Computed values

Crystal  Space group  System  experiment  Theory  Remark  Result
Pb2Sn2Se2TeS  No. 123  3 + 3 superlattice  -  PW91  doubtful: it includes the strain energy of another functional's geometry  formation energy per atom -0.46 eV atom⁻¹
GeSb2S4  -  2D form, two layers, turned 180°, S over a deeper S  -  MS2  -  D(E) averaged from about 0.2 eV below to about 0.2 eV above EF 0.098 states/eV per atom
InTe  -  2D form, two layers, parallel, Te over Te  -  optB86b-vdW  -  theoretical direct band gap 1.214 eV
epsilon-TaN  No. 189  -  -  LAK  -  D(E) averaged from about 0.4 eV below to about 0.4 eV above EF 0.088 states/eV per atom
HfTiPdZn  P4mm  3 + 3 superlattice  -  MACE-MPA-0 (machine-learned potential)  -  mean atomic volume 17.0 Å3/atom
Al2Ga2PAs2Sb  No. 38  1 + 1 superlattice  -  PET-OMAD-S+D3(BJ) (machine-learned potential)  -  Voigt–Reuss–Hill shear modulus 34.04 GPa; polycrystalline Young's modulus (Hill) 87.55 GPa; maximum zone-centre phonon frequency ω_max of the modelled cell 389.1 cm^-1; polycrystalline Poisson's ratio ν (Hill average) 0.286; Vickers hardness predicted by an empirical model 5.140 GPa; isotropic aggregate VP 5.022 km s⁻¹
LaPd2GaSb  P4/nmm  1 + 1 superlattice  -  DFT-r2SCAN  -  theoretical E_gap 0.00 eV
LaScAg2O4  P2/m  1 + 1 superlattice  -  DFT-PBEsol  doubtful  direction-averaged hole mass mh (harmonic mean) 0.890 m_e
Ga2PSb  No. 160  -  -  PET-OMat-S (machine-learned potential)  -  mean atomic volume 25.3 Å3/atom
BaPBr  No. 9  -  -  DFT-PBEsol  -  formation energy per atom -0.97 eV atom⁻¹
MgCdSi2As2P2  No. 81  2 + 2 superlattice  -  DFT-r2SCAN  -  formation energy per atom -0.36 eV atom⁻¹
NbN  No. 109  -  NbN (phase not stated): formation enthalpy -237.7 kJ/mol (298 K)  DFT-PBEsol  -  formation energy per atom -1.34 eV atom⁻¹